With r2SCAN+rVV10, we obtain for the reaction In-O-H* + ZnEt2 → In-O-ZnEt* + C2H6 (next cycle's ligand exchange; following O-H* + InMe3 → O-InMe2* + CH4 and then O-InMe2* + H2O → O-InMe(OH)* + CH4 and then O-InMe(OH)* + H2O → O-In(OH)2* + CH4; the grafted In is bonded to one O and one OH of the surface) on α-cristobalite SiO2(101) at a hydroxyl coverage of 4.9 nm⁻² (one OH per silanol Si) (1.63 nm² cell) (remark: the starting surface has a lower form) a saddle-point distance R(H···C) of the bond formed in the reaction of 1.54 Å, a saddle-point distance R(Zn···O) of the bond formed in the reaction of 2.88 Å, a saddle-point distance R(O···H) of the bond broken in the reaction of 1.14 Å, a saddle-point distance R(Zn···C) of the bond broken in the reaction of 2.09 Å and a lower bound on the magnitude of the TS imaginary frequency of 569 cm-1. With r2SCAN+rVV10, we obtain for the reaction O-H* + AlEt3 → O-AlEt2* + C2H6 (first ligand exchange) on hydroxylated monoclinic ZrO2(-111), with 4.5 bridging OH per nm² (1.33 nm² cell) a saddle-point distance R(H···C) of the bond formed in the reaction of 1.58 Å, a saddle-point distance R(Al···O) of the bond formed in the reaction of 1.88 Å, a saddle-point distance R(O···H) of the bond broken in the reaction of 1.09 Å, a saddle-point distance R(Al···C) of the bond broken in the reaction of 2.23 Å and a lower bound on the magnitude of the TS imaginary frequency of 744 cm-1.